Computed values

rev-vdW-DF2 run on GaAs5 in Cc, at 2 GPa finished: density of states N(E) averaged over approximately E_F ± 0.4 eV = 0.324 states/eV per atom